Simulation summary

Formula & Symmetry & Case & Functional & Remark & Result \\
\hline
ScHfTi$_2$N$_4$ & P2/m, #10 & - & r2SCAN & - & electron-phonon mass enhancement parameter λ 0.604; electron mean free path at 300 K 4.390 nm \\
RuCuAl$_2$ & Fm-3m, #225 & - & r2SCAN & - & electron-phonon mass enhancement parameter λ 0.355; electron mean free path at 300 K 9.763 nm \\
ReSi & P2$_1$3, #198 & - & PBEsol & - & electron-phonon mass enhancement parameter λ 0.668; electron mean free path at 300 K 2.318 nm \\
Zr$_3$TiIn$_2$C$_2$ & P3m1, #156 & - & PBEsol & doubtful & electron-phonon mass enhancement parameter λ 0.155 \\
TiZr$_2$Pt & Ama2, #40 & with the lattice vectors of TiNb$_2$Pt & r2SCAN & - & electron-phonon mass enhancement parameter λ 0.635; electron mean free path at 300 K 2.486 nm \\
HfTi2PtAu2Al3 & Amm2 & - & PBEsol & doubtful & electron-phonon mass enhancement parameter λ 0.276; electron mean free path at 300 K 4.133 nm \\
MoAl$_2$ & Cmcm, #63 & - & r2SCAN & doubtful & electron-phonon mass enhancement parameter λ 0.171; electron mean free path at 300 K 11.35 nm \\
Hf$_4$CN$_3$ & Pmmm, #47 & - & r2SCAN & - & electron-phonon mass enhancement parameter λ 0.654; electron mean free path at 300 K 6.394 nm \\